Computed values

Formula  Symmetry  Functional  Formation energy from the elements [eV per atom]
GaNiS4Y  P4122  r²SCAN+rVV10  -1.23